Computed values

- SiYMgAlOxNy glass (Si:Y:Mg:Al = 51:19:18:12, O:N = 82:18): r2SCAN with HSE06's shift (remark: a learned potential made the glass) calculated Tauc gap 5.13 eV, refractive index at 633 nm 1.746
- Al0.3Hf0.26Y0.25Sr0.19O1.535 glass: r2SCAN with HSE06's shift (remark: a learned potential made the glass) calculated Tauc gap 5.56 eV, refractive index at 633 nm 1.861
- amorphous As7Se60S33: r2SCAN with HSE06's shift (remark: a learned potential made the glass; this method failed a lab check: Tauc gap, between like materials) calculated Tauc gap 1.75 eV
- Ta0.7Hf0.3O2.35 glass: r2SCAN with HSE06's shift (remark: a learned potential made the glass) calculated Tauc gap 4.74 eV, refractive index at 633 nm 2.078
- Ge0.32Te0.56Se0.12 glass: r2SCAN with HSE06's shift (remark: a learned potential made the glass; this method failed a lab check: Tauc gap, between like materials) calculated Tauc gap 0.663 eV
- amorphous Zr58Y42 oxynitride with 42% N: r2SCAN with HSE06's shift (remark: a learned potential made the glass) calculated Tauc gap 3.20 eV, refractive index at 633 nm 2.408
- SiAlBOxNy glass (Si:Al:B = 65:23:12, O:N = 35:65): r2SCAN with HSE06's shift (remark: a learned potential made the glass) calculated Tauc gap 4.96 eV, refractive index at 633 nm 1.875
- Ti0.35La0.32Zr0.18Si0.15O1.84 glass: r2SCAN with HSE06's shift (remark: a learned potential made the glass) calculated Tauc gap 4.58 eV, refractive index at 633 nm 2.085
- amorphous B66Mg19Al15 oxide: r2SCAN with HSE06's shift (remark: a learned potential made the glass) calculated Tauc gap 7.05 eV, refractive index at 633 nm 1.539
- Ge0.25Sb0.08Te0.17Se0.5 glass: r2SCAN with HSE06's shift (remark: a learned potential made the glass; this method failed a lab check: Tauc gap, between like materials) calculated Tauc gap 1.26 eV
- Hf0.55Ti0.2Si0.17Zr0.08O2 glass: r2SCAN with HSE06's shift (remark: a learned potential made the glass) calculated Tauc gap 4.31 eV, refractive index at 633 nm 2.068
- Zr0.43Al0.31Bi0.26O1.715 glass: r2SCAN with HSE06's shift (remark: a learned potential made the glass) calculated Tauc gap 4.14 eV, refractive index at 633 nm 2.157
- amorphous Zr59Ta41 oxide: r2SCAN with HSE06's shift (remark: a learned potential made the glass) calculated Tauc gap 4.84 eV, refractive index at 633 nm 2.170
- Hf0.7Si0.25La0.05O1.975 glass: r2SCAN with HSE06's shift (remark: a learned potential made the glass) calculated Tauc gap 5.72 eV, refractive index at 633 nm 1.929
- AlSrBOxNy glass (Al:Sr:B = 60:26:14, O:N = 95:5): r2SCAN with HSE06's shift (remark: a learned potential made the glass) calculated Tauc gap 5.32 eV, refractive index at 633 nm 1.680
- In0.51Sn0.35Si0.14O1.745 glass: r2SCAN with HSE06's shift (remark: a learned potential made the glass) calculated Tauc gap 2.41 eV, refractive index at 633 nm 2.010
- LaAlOxNy glass (La:Al = 75:25, O:N = 53:47): r2SCAN with HSE06's shift (remark: a learned potential made the glass) calculated Tauc gap 2.96 eV, refractive index at 633 nm 2.346
- SiCaOxNy glass (Si:Ca = 80:20, O:N = 56:44): r2SCAN with HSE06's shift (remark: a learned potential made the glass) calculated Tauc gap 5.25 eV, refractive index at 633 nm 1.776
- Al0.51Ge0.28Si0.21O1.745 glass: r2SCAN with HSE06's shift (remark: a learned potential made the glass) calculated Tauc gap 5.04 eV, refractive index at 633 nm 1.634
- amorphous Zr54Ti29Si17 oxide: r2SCAN with HSE06's shift (remark: a learned potential made the glass) calculated Tauc gap 4.43 eV, refractive index at 633 nm 2.127
- Zr0.61Al0.39O1.805 glass: r2SCAN with HSE06's shift (remark: a learned potential made the glass) calculated Tauc gap 5.27 eV, refractive index at 633 nm 2.027
- amorphous Al79Si13Lu8 oxide: r2SCAN with HSE06's shift (remark: a learned potential made the glass) calculated Tauc gap 5.90 eV, refractive index at 633 nm 1.679
- amorphous Hf48Zr41Sc11 oxynitride with 15% N: r2SCAN with HSE06's shift (remark: a learned potential made the glass) calculated Tauc gap 3.80 eV, refractive index at 633 nm 2.264
- HfAlOxNy glass (Hf:Al = 73:27, O:N = 84:16): r2SCAN with HSE06's shift (remark: a learned potential made the glass) calculated Tauc gap 4.56 eV, refractive index at 633 nm 2.126